First-principles data

According to GGA-PBEsol, TiTaO₄ [Cmmm] has a density of states within about 0.2 eV of the Fermi level of 0.538 states/eV per atom and a spin polarisation near the Fermi level of 37.80 %.
According to r²SCAN, KGdIr₂Se₆ [P4/mmm] (+2.4% biaxial strain parallel to (001)) (remark: doubtful) has a density of states within about 0.2 eV of the Fermi level of 0.644 states/eV per atom and a spin polarisation near the Fermi level of 0.79 %.
At the GGA-PBE level, Ru2NiSi6 [I4/mmm] shows a density of states within about 0.2 eV of the Fermi level of 0.447 states/eV per atom.
At the r²SCAN level, GaSb₃N₄ [P4̄3m] shows a density of states within about 0.2 eV of the Fermi level of 0.406 states/eV per atom.
At the GGA-PBE level, Nb2Co3Ag [R-3m] (-0.5% uniaxial strain along [1-100]) shows a density of states within about 0.2 eV of the Fermi level of 1.557 states/eV per atom, a spin polarisation near the Fermi level of -19.33 %, a largest spin moment on one atom of 1.330 μB, an energy relative to the unstrained cell of 0.230 meV/atom and a uniaxial stress, positive in tension of -0.985 GPa.
At the GGA-PBEsol level, VHf₃N₄ [R3̄m] (P = 1.5 GPa) shows a density of states within about 0.2 eV of the Fermi level of 0.444 states/eV per atom.
According to GGA-PBEsol, HfTiS4 [I-4m2] (at 5 GPa) (remark: doubtful) has a density of states within about 0.2 eV of the Fermi level of 0.150 states/eV per atom.
At the r²SCAN level, zincblende gallium bismuthide (-3% biaxial strain parallel to (110)) shows a density of states within about 0.2 eV of the Fermi level of 0.076 states/eV per atom.
At the GGA-PBEsol level, Ce₂NiSi₃ [P6̄m2] (uniaxial [112̄0] strain of +3%) (remark: doubtful) shows a density of states within about 0.2 eV of the Fermi level of 1.035 states/eV per atom.
According to r2SCAN+rVV10, Tl₂AgTiF₆ [Fm3̄m] has a density of states within about 0.2 eV of the Fermi level of 0.691 states/eV per atom.
At the LAK level, CaF2-type platinum dialuminide shows a density of states within about 0.2 eV of the Fermi level of 0.374 states/eV per atom and a mean Fermi velocity of 10.41 10⁵ m/s.
At the GGA-PBE level, alpha-iron shows a density of states within about 0.2 eV of the Fermi level of 0.962 states/eV per atom, a mean Fermi velocity of 3.970 10⁵ m/s, a spin polarisation near the Fermi level of 47.18 % and a largest spin moment on one atom of 2.221 μB. Measurements on it find an ordered moment of 2.2 μB (for Fe, polarized neutron diffraction).
According to revPBE, silicon carbide (SiC) [Imm2] has a density of states within about 0.2 eV of the Fermi level of 0.252 states/eV per atom.
At the GGA-PBE level, TaTiSi₂ [Cmmm] (-3% biaxial strain parallel to (001)) shows a density of states within about 0.2 eV of the Fermi level of 0.537 states/eV per atom, an energy relative to the unstrained cell of 17.66 meV/atom and a mean in-plane stress, positive in tension of -6.076 GPa.
According to GGA-PBEsol, NbMoSe₄ [P6̄m2] (+0.75% biaxial strain parallel to (0001)) has a density of states within about 0.2 eV of the Fermi level of 0.473 states/eV per atom.
According to LDA, Zn₄P₃ [R3̄m] has a density of states within about 0.2 eV of the Fermi level of 0.479 states/eV per atom, an elastic constant C11 of 105.8 GPa, an elastic constant C12 of 80.01 GPa, an elastic constant C13 of 77.06 GPa, an elastic constant C33 of 115.5 GPa and an elastic constant C44 of 27.99 GPa.
At the GGA-PBEsol level, Au₂Ge [P6₃/mmc] shows a density of states within about 0.2 eV of the Fermi level of 0.280 states/eV per atom.
At the GGA-PBE level, palladium monosilicide (PdSi) [F4̄3m] shows a density of states within about 0.2 eV of the Fermi level of 0.451 states/eV per atom, a mean Fermi velocity of 9.528 10⁵ m/s and an energy relative to the P213 structure of 326.4 meV/atom.
According to GGA-PBE, CoNiB2 [Pmn21] has a density of states within about 0.2 eV of the Fermi level of 0.455 states/eV per atom.
At the GGA-PBEsol level, TiNbN₂ [P4/mmm] (uniaxial [001] strain of -1.6%) (remark: doubtful: the k-mesh, or the interpolation on it, may be too coarse) shows a density of states within about 0.2 eV of the Fermi level of 0.449 states/eV per atom and a mean Fermi velocity of 7.849 10⁵ m/s.
At the GGA-PBEsol level, Cs₂TlAuBr₆ [Fm3̄m] shows a density of states within about 0.2 eV of the Fermi level of 0.337 states/eV per atom.
At the RPBE level, In₂CTe [R3̄m] (P = 1.5 GPa) shows a density of states within about 0.2 eV of the Fermi level of 0.320 states/eV per atom and a mean Fermi velocity of 8.186 10⁵ m/s.
According to PBEsol+SOC, WMoN₂ [Pmm2] (uniaxial [100] strain of +1.5%) has a density of states within about 0.2 eV of the Fermi level of 0.539 states/eV per atom and a mean Fermi velocity of 5.099 10⁵ m/s.
At the GGA-PBE level, NbTaZr₂Si₄ [Pmmm] (with the lattice vectors of NbTaV₂Si₄) shows a density of states within about 0.2 eV of the Fermi level of 0.455 states/eV per atom.
According to LDA, a two-dimensional crystal of TaMoSe₄ (+2% in-plane uniaxial strain perpendicular to the shortest lattice vector) has a density of states within about 0.2 eV of the Fermi level of 0.611 states/eV per atom, an energy relative to the unstrained cell of 3.540 meV/atom and a uniaxial stress, positive in tension of 1.905 N/m.
At the LDA level, FeCoPtNi [Pmmm] (+1.5% [010]/[100] shear strain) shows a density of states within about 0.2 eV of the Fermi level of 0.772 states/eV per atom, a mean Fermi velocity of 3.466 10⁵ m/s, a spin polarisation near the Fermi level of -29.32 %, a largest spin moment on one atom of 2.705 μB, an energy relative to the unstrained cell of 1.530 meV/atom and a shear stress of 2.719 GPa.
According to GGA-PBE, tetragonal dimolybdenum nitride (+2.4% biaxial strain parallel to (001)) has a density of states within about 0.2 eV of the Fermi level of 0.675 states/eV per atom.
At the LDA (VWN)+SOC level, Ti [Im-3m] shows a density of states within about 0.2 eV of the Fermi level of 2.171 states/eV per atom and a mean Fermi velocity of 3.125 10⁵ m/s.
At the SCAN level, PtNi3SiGe3 [Pm] (-3% biaxial strain in the (001) plane) shows a density of states within about 0.2 eV of the Fermi level of 0.335 states/eV per atom.
At the r²SCAN level, NaLiO₄ [P2/m] (remark: doubtful: the average over energy may be far from the value at the Fermi level itself, and can even change the other way) shows a density of states within about 0.2 eV of the Fermi level of 0.857 states/eV per atom.
At the GGA-PBEsol level, Hf₄C₃N [R3̄m] shows a density of states within about 0.2 eV of the Fermi level of 0.153 states/eV per atom.
At the GGA-PBEsol level, Ni₆GaSn [P6̄m2] (+2.4% biaxial strain parallel to (0001)) (remark: doubtful) shows a density of states within about 0.2 eV of the Fermi level of 0.800 states/eV per atom.